Calculated properties

Ag2Pd2SbAs in No. 99 by r²SCAN -> mass density 9.541 g cm⁻³, average distance from each atom to its closest neighbor 2.671 Å, a 3.940 Å, length of lattice vector c 7.009 Å, average distance from the Ag site to its 12 nearest neighbors 2.897 Å
Sc4SnTe3 in No. 221 by GGA-PBEsol -> mass density 5.779 g cm⁻³, average distance from each atom to its closest neighbor 2.903 Å, a 5.807 Å, average distance from the Sn site to its 6 nearest neighbors 2.903 Å
Hf2MoSe4Te2 in No. 187 by r2SCAN+rVV10 -> mass density 7.254 g cm⁻³, average distance from each atom to its closest neighbor 2.696 Å, a 3.620 Å, length of lattice vector c 20.65 Å, average distance from the Hf site to its 6 nearest neighbors 2.676 Å
MgY2Ag in No. 99 by r²SCAN -> mass density 5.014 g cm⁻³, average distance from each atom to its closest neighbor 3.097 Å, a 3.702 Å, length of lattice vector c 7.492 Å, closest interatomic contact involving silver 2.972 Å